Computed values

[optB88-vdW//rev-vdW-DF2] CH3C(C)NCHCHN* → CH3CC* + NCHCHN* on Al/Ni-terminated NiAl(110) (remark: the same calculation in rev-vdW-DF2 missed its lab check): activation barrier from the adsorbed reactant = 1.00 eV
[RPBE//rev-vdW-DF2] the reaction SiHCl2* → SiHCl* + Cl* on Si-terminated tetragonal WSi2(112) (remark: the surface itself rearranges): activation barrier from the adsorbed reactant = 0.60 eV
[rev-vdW-DF2] the reaction Al(CH3CH(CH2)CH3)(iPr-amd)* → Al(CH3CH(CH2)CH3)* + iPr-amd* on Al/Co-terminated CoAl(110), iPr-amd: N,N'-diisopropylacetamidinate (remark: this method missed its lab check): activation barrier from the adsorbed reactant = 0.55 eV
[RPBE//rev-vdW-DF2] SiHCl3* -> SiCl3* + H* on δ-Ni2Si(100) with Ni termination, in the b < a < c setting (remark: it probably has a faster way to split): activation barrier from the adsorbed reactant = 0.06 eV, energy of the transition state relative to the gas-phase reactant = -0.56 eV
[RPBE//rev-vdW-DF2] RuCl2* → RuCl* + Cl* on Ru(0001): activation barrier from the adsorbed reactant = 0.38 eV
[RPBE//rev-vdW-DF2] the reaction SiHN(C(CH3)(NCH3))(CH3)* → Me-amd* + SiH* on Ni(111), Me-amd: N,N'-dimethylacetamidinate: activation barrier from the adsorbed reactant = 0.21 eV
[rev-vdW-DF2] the reaction SiCH3* → CH3* + Si* on Mo(110) (remark: this method missed its lab check): activation barrier from the adsorbed reactant = 1.19 eV
[rev-vdW-DF2] SiH2Cl2* → SiHCl2* + H* on Cl-precovered Co/Si-terminated CoSi(100) (8.5 Cl/nm²), 1.17 nm² cell (remark: this method missed its lab check on clean surfaces' barriers; the surface itself rearranges; it may split as it lands; getting through the layer probably has a higher barrier; the top lies below the separated reactants or products): activation barrier from the adsorbed reactant = 0.85 eV
[rev-vdW-DF2] cyclo[CH(SiCl2)CHCHCHCH]* → C5H5* + SiCl2* on the Si-terminated (011) surface of MnP-type RhSi (b < a < c) (remark: this method missed its lab check): activation barrier from the adsorbed reactant = 0.96 eV
[optB88-vdW//rev-vdW-DF2] SiH2Cl* → SiHCl* + H* on Rh(211) (remark: the same calculation in rev-vdW-DF2 missed its lab check; a bond is so stretched that an adsorbate may be little more than its pieces): activation barrier from the adsorbed reactant = 0.00 eV
[optB88-vdW//rev-vdW-DF2] the reaction CH4* → CH3* + H* on Si-terminated ZrSi2(021) (axes c < a < b) (remark: the same calculation in rev-vdW-DF2 missed its lab check): activation barrier from the adsorbed reactant = 1.27 eV, energy of the transition state relative to the gas-phase reactant = 1.11 eV
[rev-vdW-DF2] reaction Ti(N(CH3)2)Cl* → Ti(N(CH3)2)* + Cl* on Al-terminated Al3Ti(110) (remark: this method missed its lab check; the program warned about an electronic state; the top lies below the separated reactants or products): activation barrier from the adsorbed reactant = 0.92 eV
[r²SCAN+rVV10//rev-vdW-DF2] reaction AlH(Cp)* → Al(Cp)* + H* on Al-terminated Al3Ta(110) (remark: the same calculation in rev-vdW-DF2 missed its lab check; the saddle is mainly another motion than the bond's breaking; the top lies below the separated reactants or products): activation barrier from the adsorbed reactant = 0.44 eV
[rev-vdW-DF2] the reaction (CH3)3CN* → CH3C(CH2)(CH3)N* + H* on Mo/N-terminated β-Mo2N(001) (remark: this method missed its lab check): activation barrier from the adsorbed reactant = 0.80 eV
[optB88-vdW//rev-vdW-DF2] the reaction CF2O* → CF2* + O* on W(110) (remark: the same calculation in rev-vdW-DF2 missed its lab check): activation barrier from the adsorbed reactant = 0.03 eV, energy of the transition state relative to the gas-phase reactant = -1.32 eV
[RPBE//rev-vdW-DF2] reaction cyclo[CH(SiCl2)CHCHCHCH]* → cyclo[CH(SiCl)CHCHCHCH]* + Cl* on Ni/Si-terminated NiSi(010) (axes b < a < c) (remark: the saddle has no imaginary mode on a rigid slab): activation barrier from the adsorbed reactant = 0.45 eV
[rev-vdW-DF2] the reaction CH3NH* → CH3N* + H* on Si-terminated Mo3Si(110) (remark: this method missed its lab check): activation barrier from the adsorbed reactant = 1.37 eV
[RPBE//rev-vdW-DF2] CH3CH2C(O)CHCHCHCH* → CH3CH2C(O)CCHCHCH* + H* on Co(0001): activation barrier from the adsorbed reactant = 0.67 eV
[RPBE//rev-vdW-DF2] CH3CHNCH3* → CH3CNCH3* + H* on Al/Sc-terminated Al3Sc(111): activation barrier from the adsorbed reactant = 0.53 eV, energy of the transition state relative to the gas-phase reactant = -0.09 eV
[RPBE//rev-vdW-DF2] *SiBr2I2 → *SiBrI2 + *Br on TaSi2(10-12) (Si-terminated) (remark: the path may rise further; only an estimate, as no saddle converged; further bonds break past the saddle; the reactant is unbound in this method, so this means little): activation barrier from the adsorbed reactant = 0.26 eV
[optB88-vdW//rev-vdW-DF2] reaction H2* → 2 H* on Si/Ti-terminated C54-TiSi2(131) (axes a < b < c) (remark: the same calculation in rev-vdW-DF2 missed its lab check): activation barrier from the adsorbed reactant = 0.51 eV, energy of the transition state relative to the gas-phase reactant = 0.13 eV
[RPBE//rev-vdW-DF2] loss of the acac ligand from Al(acac)(CH3)2* yielding Al(CH3)2* + acac* on the Al/Rh termination of RhAl(110), acac: acetylacetonate (remark: only an estimate, as no saddle converged; the reactant is unbound in this method, so this means little): activation barrier from the adsorbed reactant = 0.75 eV
[RPBE//rev-vdW-DF2] CH3CH2C* → CH3CHC* + H* step on the Al-terminated γ-TiAl(110) slab: activation barrier from the adsorbed reactant = 1.06 eV
[optB88-vdW//rev-vdW-DF2] reaction CuO(cod)* → Cu(cod)* + O* on Cu(111), cod: 1,5-cyclooctadiene (remark: the same calculation in rev-vdW-DF2 missed its lab check; the saddle has no imaginary mode on a rigid slab; the top lies below the separated reactants or products): activation barrier from the adsorbed reactant = 0.06 eV